Computed values

6H-zinc monosulfide in P6$_3$mc
functional: PBE
a-axis length: 3.845 angstrom
cell parameter along the c axis: 18.86 angstrom
D$_{calc}$: 4.020 g/cm^3
mean distance to the closest neighbouring atom: 2.355 angstrom
experiment: a = 3.82, c = 18.71 Å (6H), density = 4.099 g/cm³ (6H)